{"formula": "gas-phase dissociation Zn(dmp)2⁺ → Zn(dmp)⁺ + dmp", "case": "dmp: 3-dimethylaminopropyl", "xc": "ωB97M-V//ωB97X-D3(BJ)", "remark": "not checked against measurements", "dissociation energy (T = 0 K) [eV]": 2.46}